Compound; Space group; Theory; Result
Ac4PoTe5; P21/c; HSE; calculated band gap 0.91 eV
BeGe2O5; Pnnm; HSE; calculated least direct gap 5.10 eV
Li23N8H (11-20); P3m1; r²SCAN; surface energy 0.88 J/m2
Fe3Ta2Si; P63/mmc; r²SCAN; "shear modulus 126 GPa; Young's modulus 313 GPa"
Gd3TiO5N; Cmc21; HSE; volume 14.2 Å³/atom
Ba2Y2Si2O9; P21/c; r²SCAN; energy of formation -3.44 eV/atom
Pt2Ge; P-3; r²SCAN; "shear modulus 46 GPa; Young's modulus 127 GPa"
AlGa2Ta; I4/mmm; r²SCAN; volume 15.5 Å³/atom
HoTlTe2; R-3m; r²SCAN+rVV10; volume 33.6 Å³/atom
InCu15AgB15S32; P-4; B3LYP; net moment 0.00 μB/atom
ordered Ga0.25Al0.75Sb0.5As0.5; P-4m2; r²SCAN+rVV10; net moment 0.00 μB/atom
Ir2Gd3Te; Pmn21; r²SCAN+rVV10; "density 11.20 g/cm³; cohesive energy 6.14 eV/atom; states at Fermi level 0.402 per eV per atom"
Zn2Fe3RhO8; P4332; r²SCAN+U; "calculated least direct gap 1.73 eV; calculated band gap with spin-orbit coupling 1.57 eV"
Na2CaO4; I-42d; HSE; net moment 0.00 μB/atom
ScBaGe; P4/nmm; r²SCAN; bulk modulus 38 GPa
SnPdK2S4; I4/mcm; r²SCAN+rVV10; net moment 0.00 μB/atom